body-centered cubic vanadium, point defect Ge_V, 1 out of 32
functional: r²SCAN
ΔE_sub: -1.3 eV

inverse spinel magnesium indium oxide (No. 74), point defect Ag_Mg, 1 out of 4
functional: GGA-PBEsol
remark: doubtful
ΔE_sub: 6.2 eV

SnGe2As4 (No. 111), point defect Ga_Sn, 1 out of 4
functional: HSE
remark: doubtful: it includes the strain energy of another functional's geometry
ΔE_sub: 0.2 eV

ZnBr2 (zinc bromide) (No. 122), point defect Ga_Zn, 1 out of 10
functional: PBEsol+D3(BJ)
remark: doubtful: it includes the strain energy of another functional's geometry
ΔE_sub: 1.1 eV

tetragonal SrHfO3 (I4/mcm), Mg substituting for Sr, 1 in 6
functional: PET-OMat-S (machine-learned potential)
remark: doubtful: the cell's symmetry or starting geometry may have kept it from a lower structure
ΔE_sub: 2.7 eV

SnSiGe2 (No. 26), point defect Pb_Sn (site 1 of 2), 1 out of 8
functional: DFT-LDA
remark: doubtful: it includes the strain energy of another functional's geometry
ΔE_sub: 0.6 eV

Al4Zr2C5 (No. 12), point defect In_Al (site 1 of 2), 1 out of 12
functional: SG4
ΔE_sub: 2.9 eV

Heusler ScPd2Al (Fm-3m), Si substituting for Al, 1 in 8
functional: HSE
remark: doubtful: it includes the strain energy of another functional's geometry
ΔE_sub: 0.5 eV